When the recoil ejection of H2O from the surface of rearranged amorphous SiO₂ with OH, then modified by adding 4.1 HF per nm² (one trajectory at 0 K in a 1.45 nm² cell, H₂O (no covalent bonds to the surface, H highest) recoiling as a whole along the outward normal with 1.048 eV) is calculated with r²SCAN molecular dynamics (remark: may be off, as the trajectory didn't conserve energy well; a learned potential made the glass), the potential energy gain after 16.3 fs is 0.11 eV, the potential energy gain after 32.8 fs is 0.26 eV, the potential energy gain after 50.8 fs is 0.40 eV, the potential energy gain after 70.3 fs is 0.48 eV, the potential energy gain after 92.8 fs is 0.57 eV and the potential energy gain after 118.3 fs is 0.65 eV.
We ran HSE06 on r²SCAN geometries on an O atom (neighbours Zn at 1.94 Å (which has 3 O), Zn at 2.00 Å (4 O), In at 2.21 Å (6 O), In at 2.25 Å (6 O); 2.89 Å from the defect) at an O vacancy holding two H (charge 0; as two H on metals; the missing O was bonded to 3 In; nearest metals In at 1.9 Å, In at 2.3 Å, In at 2.4 Å, Zn at 3.2 Å and Zn at 3.3 Å) in amorphous indium zinc oxide with an atomic In:Zn ratio of 1:1 (remark: such values missed their lab check; a learned potential made the glass; includes a lasting rearrangement of the glass) and found that its ¹⁷O C_Q is 1.38 MHz and its quadrupolar asymmetry parameter ηQ is 0.85.
We ran rev-vdW-DF2 on the band of the antisymmetric N-H stretch of weakly hydrogen-bonded NH2 bonded to Si (3 modes per cell) at the reacting site before the step N-H* + Mo(NtBu)2(NMe2)2 → N-Mo(NtBu)2(NMe2)* + HNMe2 on (0001) surface of β-Si₃N₄ bearing 6.0 NH₂ and 6.0 NH per square nanometer (cell covering 1.5 square nanometres) and found that its mean bond length ⟨r⟩ of the stretching bonds is 1.021 Å.
When the surface step Ru(acac)3* → Ru(acac)2* + acac* on a slab of Ru(10-15) carrying 5.9 preadsorbed CO per nm² (1.69 nm² cell, acac: acetylacetonate) is calculated with harmonic transition-state theory on RPBE//rev-vdW-DF2 (remark: any barrier to entering the layer is left out; may be too fast, as any rise to the separated fragments isn't counted), the log₁₀ of the reaction probability per gas-surface collision at 300 °C, without blocking by the layer is -33.7.
When the reaction Br* + H* → HBr(g) (recombinative desorption) at facing atoms of two dimer rows (Si-Br and Si-H) on otherwise H-terminated Si(001)-(2×1) (calculated in a cell of 2.36 square nanometers) is calculated with r²SCAN+rVV10 (remark: not checked against measurements), the ΔE_rxn (to separated products) is 3.28 eV.
We ran PBEsol on HSE06 geometries on Mg on Hf's site next to S on O's site in monoclinic HfO2 in P21/c (charge -1, spin 1/2, on the O site with 3 Hf at a mean 2.08 Å, about C1 symmetry, nucleus: S with 1 O at 2.31 Å, 1 Mg at 2.36 Å and 3 Hf at 2.47 to 2.88 Å, part of the defect and with the most spin) (remark: this charge is never the stable one; the isotropic part lacks core polarization) and found that its ³³S hfcc a_iso is 59.4 MHz and its dipolar part T of the ³³S hyperfine tensor (A∥ = A_iso + 2T) is 46.4 MHz.
When the ligand transfer F* + SnCl4 → Cl* + SnFCl3, which hands Cl to a top La atom (originally bonded to 9 F) on LaF₃(0001) (simulation cell with a 1.33 nm² cross-section parallel to the surface) is calculated with r²SCAN+rVV10, the chlorine-lanthanum distance in the transition-state geometry, for the bond that forms is 2.71 Å, the tin-fluorine distance in the transition-state geometry, for the bond that forms is 2.24 Å, the Sn-Cl separation at the saddle point (bond broken in the reaction) is 3.24 Å and the lower bound on the magnitude of the transition-state imaginary frequency is 57 cm-1.
We ran optB88-vdW//rev-vdW-DF2 on adsorbed HCOO on Rh(211) (cyclopentadienyl precoverage 1.7 nm⁻²) (1.78 nm² of surface per periodic cell) (remark: the same calculation in rev-vdW-DF2 missed its lab check on clean surfaces; the search may have missed a lower arrangement of the layer; the clean surface's cell may differ in width) and found that its ΔΔE_ads vs. clean surface (positive = weaker binding) is -0.08 eV.
When an O atom (bonded to 4 In; 3.61 Å from the defect) at an O vacancy with one H 3.1 Å away (charge -1; as H on metal; the missing O was bonded to 4 In; the metals nearest to the vacant site are In at 1.7 Å, In at 1.9 Å, In at 2.2 Å, In at 3.1 Å and In at 3.7 Å) in a-InGaZnO (In:Ga:Zn = 10:1:1) is calculated with r2SCAN (remark: not checked against measurements; a learned potential made the glass; it may ionize in a larger cell; metals trap two of the electrons, and in HSE06 such forms are almost never as stable as charge +1; without the cell's charged background, about 0.2 eV higher per unit of positive charge; with the core hole its sign may differ), the ΔEB(O 1s, initial state) with respect to the pristine-film O average is 0.02 eV and the initial-state chemical shift of the O 1s XPS binding energy from the same atom's defect-free value is -0.11 eV.
When the band of the antisymmetric W-F stretch of F bonded to W (one mode per cell) at the reacting site after the step O-H* + WF6 → O-WF5* + HF on amorphous InGaZnO₄ surface with 6.9 OH groups per nm² (cell covering 1.2 square nanometres) is calculated with rev-vdW-DF2 (remark: not checked against measurements; one small patch, and a learned potential made the glass; the product may have lower forms), the absolute IR intensity A per cell (E-field perpendicular to the surface) is 6.6 km/mol.
We ran DD-r²SCAN on a native O interstitial (Oᵢ) in monoclinic ZrO₂ in P2₁/c (M_tot = 1 μ_B at q = -1, M_tot = 0 μ_B at q = -2) (remark: one charge is never the lowest (negative U)) and found that its generalized coordinate change ΔQ, charge states -1/-2 is 3.56 amu^½ Å and its max. atomic displacement, -1/-2 is 0.38 Å.
We ran rev-vdW-DF2 on atomic Zr adsorbed on Al-terminated D023-ZrAl3(110) and found that its q_Bader(ads) is 0.57 e, its adsorbate-induced work function change, one adsorbate per 1.47 nm² is -0.42 eV and its ω_max of the adsorbate (harmonic) is 178 cm-1.
When a Si atom (bonded to 1 H at 1.50 Å, 2 Si at 2.34 to 2.35 Å and 1 Ge at 2.40 Å; bonded to the added H; 1.5 Å into the Si0.75Ge0.25 from the Si0.75Ge0.25/SiO2 interface at the channel's upper face) at a Si vacancy with added 3 H (charge -1; 3.2 Å into the Si0.75Ge0.25 from the Si0.75Ge0.25/SiO2 interface at the channel's upper face) in a stack of Si₀.₇₅Ge₀.₂₅(001) channel strained to Si with HfO₂/SiO₂ as gate dielectric is calculated with HSE06 (remark: one small model of the interface; the alloy is an ordered stand-in), the silicon partial atomic charge (IAO scheme, ground state) is -0.08 e.
When In–N bond cleavage in InF₂(H₂O)-NHIn(OH)₂(H₂O) (a cluster model of InN) by HF₂⁻ in aqueous solution (microsolvated by 3 extra waters, 1 mol/L etchant, metal binds the entering ligand first) is calculated with PBE0-D3(BJ)/SMD//B3LYP-D4 (remark: this method missed its lab check; the metal has fewer neighbors than in many solids, so may react far more easily than its film; the metal may hold too few waters; ωB97M-V's barriers on metals are below measured ones; forms with a further bridge, which can be much lower, were left out), the effective activation Gibbs energy at 25 °C (maximum rise above the lowest preceding minimum, reactants and off-path minima included) is 66.9 kJ mol⁻¹ and the log10(k_Eyring/s⁻¹) per bond at 25 °C with 1 mol/L etchant is 1.1.
When Ca diffusion via vacancies in intermetallic RuTi in Pm-3m (initial Ca substitution on the Ru sublattice with an Ru vacancy, most stable pair places Ca on a Ti site, chemical-potential bounds set by the pure elements or zero vacancy formation energy, no other compounds considered) is calculated with PBEsol on r²SCAN geometries (remark: the same calculation in r2SCAN missed its lab check; a structure wasn't relaxed in its final electronic state; may not be converged with the cell's size; an upper bound; diffusion in real samples may be far faster), the Ea for diffusion, equilibrium cv, Ru-rich is 6.54 eV and the Ea for diffusion, equilibrium cv, Ti-rich is 5.03 eV.
We ran G0W0@ωB97X-D3(BJ)//ωB97X-D3(BJ) on gaseous MoCp2(OH)2 (name: bis(cyclopentadienyl)dihydroxomolybdenum) (remark: not checked against measurements) and found that its binding energy of the occupied level numbered 1 from the HOMO, degenerate sets counted once is 6.5 eV, its binding energy of the occupied level numbered 2 from the HOMO, degenerate sets counted once is 8.0 eV, its binding energy of the occupied level numbered 3 from the HOMO, degenerate sets counted once is 8.6 eV, its binding energy of the occupied level numbered 4 from the HOMO, degenerate sets counted once is 9.1 eV, its binding energy of the occupied level numbered 5 from the HOMO, degenerate sets counted once is 9.7 eV and its binding energy of the occupied level numbered 6 from the HOMO, degenerate sets counted once is 10.6 eV.
We ran DD-r²SCAN + one-dimensional multiphonon theory with HSE06 coupling on a complex of a F substitutional on N and a Ge substitutional on Ga (F_{N}–Ge_{Ga}) in wurtzite GaN (M_tot = 1 μ_B at q = +2, M_tot = 0 μ_B at q = +1) (remark: one charge is never the lowest (negative U); the pair isn't bound at some charges; such values missed their lab check badly, and real capture can be far faster) and found that its direct multiphonon-emission cross section for valence-band hole capture at 300 K, q = +1 is 1.6e-18 cm².
When a complex of an Al substitutional on In and an Al substitutional on In (Al_{In}–Al_{In}) in c-In₂O₃ (charge +1, spin 1/2, on the In site with 6 O at a mean 2.18 Å and the In site with 6 O at a mean 2.19 Å, about C1 symmetry, nucleus: In with 6 O at 2.17 to 2.22 Å, 3.88 Å from the atom with the most spin) is calculated with DD-PBE0 on HSE06 geometries (remark: the isotropic part lacks core polarization), the indium-115 isotropic HFC constant is -47.9 MHz and the b(¹¹⁵In) (A∥ = a + 2b) is 2.03 MHz.
When the band of the antisymmetric N-C stretch of CH3 bonded to N (mixed with the rock of CH3 bonded to N; the higher in wavenumber of 2 such; one mode per cell) at the reacting site before the step SiMe3* → SiMe2* + Me* (earlier: SiMe3(NMe2) dissociates at its bond to NMe2) on bare Al(111) (1.1 nm² cell) is calculated with rev-vdW-DF2 (remark: not checked against measurements), the absolute IR intensity A per cell (E-field perpendicular to the surface) is 0.0 km/mol.
We ran RPBE//rev-vdW-DF2 on the reaction Al(C₂H₅)Cl₂* → AlCl₂* + C₂H₅* on Al/Cu-terminated η2-CuAl(001) (axes b < c < a) (remark: this method puts whole depositions too far uphill) and found that its energy change of the surface reaction, each species adsorbed on its own is 0.40 eV.
When rock-salt MgO with 1 Zr and 2 Li on Mg sites in a 16-formula-unit supercell (lowest-energy configuration found, zero stress, space group Cm, pseudocubic axes with a ≤ b ≤ c) is calculated with LDA (remark: the same calculation in PBEsol on the r2SCAN+rVV10 structure missed its lab check), the optical relative permittivity parallel to a is 3.32, the high-frequency dielectric constant along b is 3.31 and the high-frequency dielectric constant along c is 3.32.
When diffusion of the pair of substitutional Cu and a vacancy on Al sites along the Σ3 (111)[1-10] symmetric tilt grain boundary in CsCl-type RhAl is calculated with PBEsol (remark: not checked against measurements), the segregation energy of the defect from the RhAl lattice interior (negative = trapped at the boundary) is -0.92 eV.
When an O atom (bonded to 3 In and 1 Ga; 3.06 Å from the defect) at interstitial H (charge +1; as a hydroxyl; nearest metals Ga at 2.4 Å, In at 2.6 Å, In at 2.7 Å, In at 3.4 Å and In at 3.6 Å) in amorphous indium gallium oxide with an atomic In:Ga ratio of 3:1 is calculated with r2SCAN (remark: such values missed their lab check; a learned potential made the glass), the ¹⁷O C_Q is 2.53 MHz and the quadrupolar asymmetry parameter ηQ is 0.44.
When an O atom (bonded to 3 Co of the surface) of the adsorbed product of the step OH* → O* + H* (earlier: OH is adsorbed alone) on bare Co(0001) slab (coverage = 1.19/nm2) is calculated with PBEsol ΔSCF on r²SCAN+rVV10 geometries (remark: not checked against measurements; the product may have lower forms), the work-function-corrected O 1s binding energy shift vs. O with 2 bonded H neighbours in H₂O vapour (Φ of the adsorbate-free surface added) is -5.14 eV.